DFT results

Formula & Space group & System & Method & Remark & Result \\
\hline
InAlTe2 & Cc & - & mBJ & - & computed Eg 0.43 eV \\
rhombohedral MnRhF6 & No. 148 & - & PET-OMat-S (machine-learned potential) & not the ground state & shear modulus (VRH average) 21.15 GPa; Young's modulus (Voigt–Reuss–Hill average) 47.34 GPa; elastic stiffness constant C11 41.83 GPa; elastic stiffness constant C12 -5.04 GPa; elastic stiffness constant C13 17.67 GPa; elastic stiffness constant C33 63.14 GPa \\
tetragonal BaHgAsH & No. 129 & - & PET-MAD-S 1.6 (machine-learned potential) & - & ΔEf -0.58 eV per atom \\
monoclinic Hg2Te2Se3S & No. 8 & ε_biax = +1.5% in the (001) plane & CAM-B3LYP+SOC & - & computed minimum direct band gap 3.637 eV \\